crystal  symmetry  system  method  remark  volume [Å³ per atom]
Mg4ZnS3Se2  Cm  -  MACE-MPA-0 (machine-learned potential)  -  24.1
La2Ca2O2S3  #12  -  PBEsol  doubtful: it relaxed to a cell whose proportions differ from the given one's by over 8%  22.7
Al3Ni5  #229  -  MACE-MPA-0 (machine-learned potential)  -  11.6
AlInMgTe4  #82  -1% [100] uniaxial strain  PET-OMat-S (machine-learned potential)  -  34.8